Computed values

HSE06 hybrid DFT run on Hf on W's site beside O on Se's site in free-standing monolayer 2H-WSe2 (remark: such sites, shapes and spins missed their lab check) finished: distance from the Hf atom to its nearest neighbour, O (charge +1) = 2.08 Å, Bader charge of the Hf atom (charge +1) = 2.02 e, distance from the O atom to its nearest neighbour, W (charge +1) = 2.05 Å, Bader charge of the O atom (charge +1) = -1.22 e, distance from the Hf atom to its nearest neighbour, O (charge 0) = 2.07 Å, Bader charge of the Hf atom (charge 0) = 2.00 e
CCSD(T)//ωB97X-D3(BJ) run on gas-phase DEA channel TaF₅(OH₂) + e⁻ → TaF₅⁻ + H₂O (remark: not checked against measurements) finished: thermochemical threshold energy at 0 K = -0.25 eV
PBEsol ΔSCF on r2SCAN geometries run on orthorhombic Hf₀.₅Zr₀.₅O₂ slab between the (111) surfaces of two TiN electrodes, with a further 5.6 O atoms per square nanometre, added N atom (bonded to 3 Ti at 2.08 to 2.26 Å and 2 Hf at 2.09 to 2.25 Å; 1.5 Å outside the electrode's outer plane that the polarization points towards) at N on O's site (1.5 Å outside the electrode's outer plane that the polarization points towards) in a stack (remark: atoms' shifts narrowly missed their lab check; one small model of the interface; the oxide has a head-to-head domain wall) finished: core-level N 1s binding energy (from the Fermi level, calibrated to one measured line) = 397.43 eV, core-level N 1s binding-energy shift (relative to the mean line inside the electrode without the defect) = 0.19 eV, initial-state part of the N 1s shift (relative to the mean line inside the electrode without the defect) = -0.05 eV, final-state (screening) part of the N 1s shift (relative to the mean line inside the electrode without the defect) = 0.24 eV
HSE06 hybrid DFT run on alpha-aluminum(III) oxide (R3̄c, No. 167), point defect Pt_Al, charge -1, spin 1, about C3 symmetry, nucleus: Al with 6 O at 1.89 to 1.95 Å, 2.71 Å from the atom with the most spin finished: quadrupole coupling eQVzz/h of ²⁷Al = 2.27 MHz, field-gradient asymmetry η = 0.00, net spin on the atom (in its Voronoi cell) = -0.004 electrons, net s spin on the atom (in its PAW sphere) = -0.001 electrons, net p spin on the atom (in its PAW sphere) = -0.002 electrons, net d spin on the atom (in its PAW sphere) = -0.001 electrons
HSE06-D3(BJ)//r2SCAN+rVV10 run on amorphous SiO₂ with a surface OH concentration of 4.1 × 10¹⁴ cm⁻², etch step (*O)3SiF + CF4(g) → (*O)2SiF2 + *OCF3 (CF4 breaking the Si-O back bond), central Si with r(Si–F) = 1.58 Å and r(Si–O) = 1.60, 1.61, 1.63 Å before reaction, scissile bond 1.63 Å, A_cell = 1.45 nm² (remark: one patch of a glass that a learned potential made; one site of one small amorphous model; the reference surface relaxed to a lower form; the surface is metastable, as it has a lower form) finished: theoretical gap of the thin slab with its surface states (before the step) = 7.36 eV, highest occupied level of the slab (before the step, relative to vacuum) = -9.27 eV, lowest unoccupied level of the slab (before the step, relative to vacuum) = -1.91 eV, theoretical gap of the thin slab with its surface states (at the transition state) = 3.15 eV, theoretical gap of the thin slab with its surface states (with the products adsorbed) = 7.35 eV
r2SCAN+rVV10//rev-vdW-DF2 run on Ti(CH3NCH2)(N(CH3)2) adsorbed on Al-terminated Al3Ti(110) precovered with 8.6 C per nm², surface cell area 1.4 nm² (remark: the same calculation in rev-vdW-DF2 missed its lab check on clean surfaces; the surface itself rearranges; the layer rearranges into a higher form than its reference, and a lower one may exist; the layer has a lower arrangement that the search missed; may include a further rebuilding of the surface) finished: formation energy (against Ti(s), CH4(g), NH3(g) and H2(g)) = 0.33 eV
HSE06 hybrid DFT run on amorphous Al2O3 on amorphous InGa3Zn2O8, added N atom (bonded to 1 H at 1.01 Å and 3 Al at 1.81 to 1.94 Å; 0.8 Å into the amorphous Al2O3 from the interface) at an O vacancy with added NH (charge 0; 0.6 Å into the amorphous Al2O3 from the interface) in a stack (remark: one small model of the interface; includes a wider rearrangement of the stack) finished: intrinsic-atomic-orbital (IAO) charge of N (ground state) = -1.02 e
r2SCAN+rVV10 run on amorphous TiSi2O6, reaction Ti-O + NH3 → Ti-NH2 + H-O of one molecule with one Ti-O bond, at one 1.79 Å bond picked as typical, with the attacked Ti bonded to 4 O, and the leaving O to 1 Si and 1 Ti at an angle of 129° to the bond, in the product (remark: a learned potential made the glass; other bonds change too; the attacked bond doesn't fully break) finished: distance from the attacked Ti to the leaving O = 2.16 Å, distance from the attacked Ti to the molecule's N = 2.05 Å, distance from the molecule's N to the transferred H = 2.40 Å, distance from the leaving O to the transferred H = 1.00 Å
LAK on r2SCAN geometries run on amorphous phase of In-Ga-Zn-O with 3:2:1 cation stoichiometry, Ga atom (with a share of the trapped electrons; neighbours O at 1.88, 1.91 and 1.94 Å; nearest metal Ga at 2.38 Å; 1.73 Å from the defect) at an O vacancy holding one H (charge -1; as H on metal; the missing O was bonded to 2 In and 2 Ga; nearest metals Ga at 1.6 Å, Ga at 1.7 Å, In at 2.5 Å, In at 2.9 Å and In at 3.5 Å) (remark: such values missed their lab check; a learned potential made the glass; metals trap two of the electrons, and in HSE06 such forms are almost never as stable as charge +1; includes a lasting rearrangement of the glass; the sign means little, as η is near 1) finished: quadrupole coupling C_Q of ⁷¹Ga = 23.8 MHz, field-gradient asymmetry η = 0.99
r2SCAN meta-GGA run on Mo (molybdenum) (Im3̄m, No. 229), (100) cleavage with Nb replacing Mo atoms at the fracture plane, Nb coverage 2.52 atoms nm⁻² or 1 per 4 primitive 1×1 cells, no net cell charge, cleavage through a 1.58 Å interlayer gap (remark: not checked against measurements; may be of another magnetic state; r2SCAN probably overstates the clean faces' magnetism) finished: change in the rigid work of separation per Nb atom (from the pure crystal's) = -0.27 eV, peak traction (in rigid separation) = 42.2 GPa, relative change in the peak traction (from the pure crystal's) = -1.6 %
r2SCAN meta-GGA run on InGaZnO₄ in a low-density amorphous state at 5.24 g/cm³, O atom (bonded to 1 In, 1 Ga and 1 Zn; 2.77 Å from the defect) at an O vacancy (charge +2; the missing O was bonded to 1 In and 2 Ga; nearest metals Ga at 2.0 Å, In at 2.6 Å, Zn at 2.8 Å, Ga at 2.8 Å and Ga at 3.2 Å) (remark: not checked against measurements; a learned potential made the glass; includes a lasting rearrangement of the glass; without the cell's charged background, about 0.2 eV higher per unit of positive charge; with the core hole its sign may differ) finished: initial-state O 1s binding-energy shift (relative to its element's mean in the defect-free film) = 0.06 eV, initial-state O 1s binding-energy shift (relative to the same atom without the defect) = 0.23 eV
PBEsol ΔSCF on r2SCAN geometries run on c-boron nitride, Si_B-Be_B, charge 0, atom: Si with 4 N at 1.65 to 1.69 Å, part of the defect (remark: such values missed their lab check; the frozen core may make Si's shifts 10 to 20% too large) finished: core-level Si 2p binding-energy shift (relative to Si on B's site at charge +1) = -0.81 eV
rev-vdW-DF2 run on reaction Ir(MeCp)(cod)* → Ir(cyclo[CCH2CH2CHCHCH2CH2CH])(MeCp)* + H* on Ir(111) precovered with 7.4 O per nm², 1.61 nm² cell, cod: 1,5-cyclooctadiene finished: C-H distance in the transition state (breaking bond) = 1.78 Å, magnitude of the transition state's imaginary frequency (rigid slab) = 680 cm-1, net Bader charge on the adsorbate in the transition state = 0.43 e, zero-point correction to the forward barrier = -0.19 eV
CCSD(T) with measured sublimation enthalpies run on reaction Ni(CH2CHCH2)Cp(g) + 3 H2(g) → Ni(s) + 4 C2H4(g) finished: reaction enthalpy at 298 K = 0.05 eV
RPBE//rev-vdW-DF2 run on dissociation of adsorbed Al(C₂H₅)F into adsorbed AlF and C₂H₅ on the Al-terminated Ni₂Al₃(101̄1) surface (remark: the barrier may be too low, as DFT didn't follow the whole path) finished: activation barrier from the adsorbed reactant = 0.52 eV
TASK run on V_Ga near the Al₂O₃/In₀.₅Ga₀.₅As(110) interface, 1.0 Å into the In₀.₅Ga₀.₅As from interface 1, the upper (110) face of In₀.₅Ga₀.₅As against Al₂O₃, site bonded to 3 As + 1 O (remark: one site in one model; includes a wider rearrangement of the stack; the carrier is trapped on other atoms nearby; not converged with the cell's size; the same calculation in HSE06 missed its lab check) finished: effective correlation energy U (charge -1) = 1.32 eV, effective correlation energy U (charge -2) = -0.42 eV
HSE06-D3(BJ)//r2SCAN+rVV10 run on Ge(111) whose top-layer Ge atoms each carry one H, etch step (*Ge)GeH3 + H(g) → *Ge• + GeH4(g) (H• breaking the last Ge-Ge back bond), 1.25 nm² surface cell (remark: this method missed its lab check on barriers; no saddle was found; semilocal DFT tends to lower or remove radicals' barriers) finished: overall barrier (largest rise from any state to a later one, desorption included) = 0.28 eV
r2SCAN+rVV10 run on a bilayer of α-In2Se3-type Ga2Te3 (fourfold side up) on α-In2Se3-type Ga2Te3 (fourfold side down) sliding from AbBcA BcAaB to AbBcA CaBbC stacking, sites lettered from the bottom, anions in capitals (remark: not checked against measurements; a layer's own planes slip at some shifts, so it may keep its form only by symmetry) finished: lattice constant (fixed at the lone layer's) = 4.093 Å, interlayer binding energy (in AbBcA BcAaB stacking) = 18.25 meV/Å²
TASK on r2SCAN geometries run on 4H-SiC (P63mc) with a substitutional Tl concentration of 1.3×10²¹/cm³ (2.78% of C lattice sites), periodic neutral impurity centers of 3m symmetry, hexagonal site with a first shell of 4 Si, pristine r2SCAN lattice vectors, non-SOC calculation (remark: not checked against measurements; another form is close in energy, and other methods may prefer it) finished: share of the conduction band edge on Tl = 7.5 %, spin splitting of the conduction band edge (minority minus majority) = 0.021 eV
r2SCAN meta-GGA run on TaB₂ (tantalum diboride) (P6/mmm, No. 191), Ni hopping between interstitial positions finished: Bader charge of Ni (at the transition state) = -0.43 e, magnetic moment of Ni (at the transition state) = 0 μB, relaxation volume (at the transition state) = 18.0 Å³, shortest Ni-B distance (at the transition state) = 1.87 Å, shortest Ni-Ta distance (at the transition state) = 2.13 Å
r2SCAN+rVV10 run on P-doped silica glass (PSG, atomic P/Si = 1/8, Si₃₂P₄O₇₄ supercell), reaction Si-O + H2S → Si-SH + H-O of one molecule with one Si-O bond, in the product, at one 1.63 Å Si–O bond picked for a low product, with the attacked Si bonded to 4 O, and the leaving O to 2 Si at 137° to the bond (remark: the glass is a bond-switching model) finished: distance from the attacked Si to the leaving O = 3.31 Å, distance from the attacked Si to the molecule's S = 2.11 Å, distance from the molecule's S to the transferred H = 5.08 Å, distance from the leaving O to the transferred H = 0.97 Å
PBEsol ΔSCF on r2SCAN geometries run on beta-gallium sesquioxide, Zr_Ga-Al_Ga, charge +1, on the Ga site with 6 O at 1.94 to 2.07 Å, atom: O with 1 Ga at 1.87 Å, 1 Al at 1.91 Å and 1 Zr at 2.02 Å, 1.9 Å from the defect (remark: such values missed their lab check) finished: core-level O 1s binding-energy shift (relative to the same site in the perfect crystal) = 0.63 eV, core-level O 1s binding-energy shift (relative to the mean over O's sites in the perfect crystal) = 0.41 eV
r2SCAN on r2SCAN+rVV10 geometries run on clean β-Si₃N₄(101̄0) surface, C atom (in C2H3O2; bonded to 3 H and C) of reacted acetic acid (split into C2H3O2 (on Si) and H (on N)), at a coverage of 0.76/nm² (remark: other products may be lower) finished: Bader charge of C (ground state) = -0.02 e
r2SCAN on HSE06 geometries run on zinc blende gallium monoarsenide (F4̄3m, No. 216), V_Ga-Sn_Ga, q = 0, S = 1, approx. Cs point group (remark: probably depends on the cell's size) finished: net spin on all the As atoms = 1.73 electrons, net spin on all the Ga atoms = 0.26 electrons, net spin on all the Sn atoms = 0.01 electrons
HSE06 hybrid DFT run on monoclinic hafnium(IV) oxide, Zr_Hf-La_Hf, charge +2, spin 3/2, about C1 symmetry, nucleus: O with 3 Hf at 2.13 to 2.28 Å and 1 O at 2.37 Å, with the most spin finished: net p spin on the atom (in its PAW sphere) = 0.650 electrons
r2SCAN+rVV10 run on Si(100)-(2×1), with one H on each dimer atom, etch step (*Si)2(*SiH)Si• + CF4(g) → (*Si)2(*SiH)SiF + CF3(g) (the dangling bond taking F from CF4), 1.18 nm² cell (remark: not checked against measurements) finished: adsorption energy before reaction (negative if bound) = -0.18 eV, reaction energy (from the separated reactants to the separated products) = -0.30 eV, reaction energy (from the separated reactants to the adsorbed products, before desorption) = -0.44 eV, desorption energy of the gaseous product = 0.14 eV
DD-PBE0 on HSE06 geometries run on zinc blende gallium monophosphide, O_P-N_P, charge 0, spin 1/2, about Cs symmetry, nucleus: Ga with 1 N at 2.05 Å and 2 P at 2.43 Å, with the most spin (remark: the isotropic part lacks core polarization) finished: isotropic ⁶⁹Ga hyperfine coupling a = 2147 MHz, axial ⁶⁹Ga hyperfine coupling b (A∥ = a + 2b) = 71.0 MHz
r2SCAN+rVV10//rev-vdW-DF2 run on the reaction SiHCl* → SiH* + Cl* on Rh(100) (remark: the same calculation in rev-vdW-DF2 missed its lab check; the saddle is mainly another motion than the bond's breaking) finished: activation barrier from the adsorbed reactant = 0.00 eV
HSE06 hybrid DFT run on HfZrO4 (Pc), N on O's site next to Sr on Hf's site, an ordered alloy, in its lowest form at each charge (remark: the supercell may bias an open shell's anisotropy; not checked against measurements) finished: transition level above the valence band top at a hydrostatic volume change of -1.5% (+2/+1) = 1.530 eV, transition level above the valence band top at a hydrostatic volume change of +1.5% (+2/+1) = 1.672 eV, transition level above the valence band top at -2% biaxial strain in the (001) plane (+2/+1) = 1.407 eV, transition level above the valence band top at +2% biaxial strain in the (001) plane (+2/+1) = 1.807 eV, transition level above the valence band top at -1% strain under uniaxial stress along [100] (+2/+1) = 1.513 eV, transition level above the valence band top at +1% strain under uniaxial stress along [100] (+2/+1) = 1.671 eV
TASK run on near-interface V_Mo in a-HfO₂/1L MoS₂, 3.1 Å deep in single-layer MoS₂ (interface 2), S-coordinated site, CN = 6 (remark: one site in one model; not converged with the cell's size; a broken-symmetry spin state; the same calculation in HSE06 missed its lab check) finished: transition level above valence band of monolayer MoS2 (+4/+3) = 0.33 eV, transition level above valence band of monolayer MoS2 (+3/+2) = 0.46 eV
HSE06 ΔSCF on r2SCAN+rVV10 geometries run on (001)-oriented anatase TiO₂ after surface hydroxylation (4.7 × 10¹⁴ terminal OH groups/cm²), N atom (bonded to 3 C; one of 2 alike) of intact adsorbed 1,3-dimethylimidazol-2-ylidene, at a coverage of 0.78/nm² (remark: not checked against measurements; the real surface's full reconstruction is left out; at best metastable, as a reacted form is lower) finished: core-level N 1s binding-energy shift (relative to N bonded to 3 C in gaseous IMe) = 0.67 eV
LAK on r2SCAN geometries run on amorphous phase of In-Ga-Zn-O with 1:4:1 cation stoichiometry, O atom (bonded to 2 Ga and 1 Zn; 3.23 Å from the defect) at interstitial H (charge +1; as a hydroxyl; nearest metals Zn at 2.5 Å, Ga at 2.5 Å, Ga at 2.6 Å, Zn at 2.6 Å and Ga at 2.7 Å) (remark: such values missed their lab check; a learned potential made the glass) finished: quadrupole coupling C_Q of ¹⁷O = -3.36 MHz